Within DFT-HSE06, a (10-10) film of TaPd3 (film thickness ca. 14 Å, Miller–Bravais indices {10-10} in the hexagonal parent, Au substitution at the outermost Pd positions) is found to have a work function of 4.74 eV.
Within DFT-r2SCAN, the (110) facet of Mg2RhAu [P4/mmm, no. 123] (d_slab = 9.1 Å) is found to have a work function of 4.34 eV.